Task: estimate the HSE06 result for the point defect v_V⁰ in Ta12V [R-3m, No. 166] (supercell size: 52 atoms).
Answer: electronic DOS in a window of about ±0.4 eV centered on the Fermi energy 0.654 states/eV per atom

Q: What does MS-B86bl give for a neutral Ta-on-W antisite in Ta2NbWC3 [R3m] (28-atom cell)?
A: The electronic DOS in a window of about ±0.4 eV centered on the Fermi energy is 0.357 states/eV per atom.

Q: What does EV93 give for Te substituting for In in rock-salt InP [Fm-3m] (1 in 27) (remark: doubtful)?
A: The electronic DOS in a window of about ±0.4 eV centered on the Fermi energy is 0.370 states/eV per atom.

Q: What does HISS give for AgCu2O4 [C2/c, No. 15]?
A: The electronic DOS in a window of about ±0.4 eV centered on the Fermi energy is 0.181 states/eV per atom.

Q: What does r2SCAN+D3(BJ)+SOC give for the point defect La_Ca in BaCaMg [C2/m, No. 12] (1/12 substitution)?
A: The electronic DOS in a window of about ±0.4 eV centered on the Fermi energy is 1.199 states/eV per atom.

Task: estimate the PBEsol result for NiTi [Cmcm, No. 63].
Answer: electronic DOS in a window of about ±0.4 eV centered on the Fermi energy 0.991 states/eV per atom

Q: What does WC give for FeNi2Pd2Zr [Imm2, No. 44]?
A: The electronic DOS in a window of about ±0.4 eV centered on the Fermi energy is 1.067 states/eV per atom, the spin polarisation near the Fermi level is -55.99 % and the largest on-site spin moment is 2.875 μ_B.

Q: What does PBEsol give for the point defect Au_Cu (next to 6 Al and 6 Cu) in AgAl3Cu4 [P3m1, No. 156] (25% Au doping)?
A: The electronic DOS in a window of about ±0.4 eV centered on the Fermi energy is 0.293 states/eV per atom.

Q: What does HSE06 give for Mn substituting for Ru in Ta6CrRu [I4/mmm] (1 in 4)?
A: The electronic DOS in a window of about ±0.4 eV centered on the Fermi energy is 0.586 states/eV per atom.

Task: estimate the r2SCAN result for the point defect Sb_Pd (11-fold site) in GePd2 [P31m, No. 157] (1/18 substitution).
Answer: electronic DOS in a window of about ±0.4 eV centered on the Fermi energy 0.253 states/eV per atom

Q: What does mTASK give for the point defect V_Fe⁰ in B2FeTa2 [P4/mbm, No. 127] (supercell size: 30 atoms)?
A: The electronic DOS in a window of about ±0.4 eV centered on the Fermi energy is 0.299 states/eV per atom, the spin polarisation near the Fermi level is 5.20 %, the net μ_spin per cell is 10.99 μ_B and the largest on-site spin moment is 2.596 μ_B.

Task: estimate the PBEsol result for AgBa2Ga3 [Fmmm, No. 69].
Answer: electronic DOS in a window of about ±0.4 eV centered on the Fermi energy 0.734 states/eV per atom

Task: estimate the r2SCAN result for a neutral Li interstitial in LaNiO3 [Imma] (40-atom cell).
Answer: electronic DOS in a window of about ±0.4 eV centered on the Fermi energy 0.116 states/eV per atom, spin polarisation near the Fermi level 94.68 %, net μ_spin per cell 9 μ_B and largest on-site spin moment 1.156 μ_B

Q: What does r2SCAN give for the point defect Ni_Au in AgAuGe2La [I-4m2, No. 119] (11.1% Ni doping)?
A: The electronic DOS in a window of about ±0.4 eV centered on the Fermi energy is 0.289 states/eV per atom.

Q: What does HSE06 give for In3MnZr [P2/m, No. 10] (remark: not the ground state)?
A: The electronic DOS in a window of about ±0.4 eV centered on the Fermi energy is 0.363 states/eV per atom, the spin polarisation near the Fermi level is -7.74 %, the largest on-site spin moment is 4.503 μ_B and the energy of mixing ΔE_mix (reference states: Mn2In3 and Zr2In3, both in space group P4/m) is -0.495 meV atom⁻¹.

Task: estimate the r2SCAN+SOC result for InLa2Pd4Zn3 [P-4m2, No. 115].
Answer: electronic DOS in a window of about ±0.4 eV centered on the Fermi energy 0.580 states/eV per atom

Task: estimate the r2SCAN+SOC result for CN2NbZr2 [I4/mmm, No. 139].
Answer: electronic DOS in a window of about ±0.4 eV centered on the Fermi energy 0.302 states/eV per atom

Q: What does r2SCAN give for Cr2Ru [Fd-3m, No. 227]?
A: The electronic DOS in a window of about ±0.4 eV centered on the Fermi energy is 0.791 states/eV per atom.

Q: What does r2SCAN give for the point defect Mg_Au⁰ (8-fold site) in Au4Mg4Sr3 [Immm, No. 71] (supercell size: 33 atoms)?
A: The electronic DOS in a window of about ±0.4 eV centered on the Fermi energy is 0.493 states/eV per atom.

Task: estimate the r2SCAN result for Ir substituting for Ru in Ti4RuAlN2 [P-6m2] (1 in 4).
Answer: electronic DOS in a window of about ±0.4 eV centered on the Fermi energy 0.522 states/eV per atom

Q: What does r2SCAN give for the point defect V_Mo⁰ (site 5 of 5) in Mo5TaW [I4mm, No. 107] (supercell size: 35 atoms)?
A: The electronic DOS in a window of about ±0.4 eV centered on the Fermi energy is 0.548 states/eV per atom.

Task: estimate the r2SCAN result for AlAuCa [P31m, No. 157].
Answer: electronic DOS in a window of about ±0.4 eV centered on the Fermi energy 0.499 states/eV per atom

Task: estimate the r2SCAN result for the point defect Ir_Co in CoPdPtV [I-4m2, No. 119] (1/8 substitution) (remark: doubtful).
Answer: electronic DOS in a window of about ±0.4 eV centered on the Fermi energy 0.690 states/eV per atom, spin polarisation near the Fermi level -52.53 %, net μ_spin per cell 1.812 μ_B and largest on-site spin moment 1.935 μ_B

Q: What does GAM give for Co6Fe2Sc3Zr5 [C2, No. 5]?
A: The electronic DOS in a window of about ±0.4 eV centered on the Fermi energy is 0.848 states/eV per atom, the spin polarisation near the Fermi level is -10.41 % and the largest on-site spin moment is 1.421 μ_B.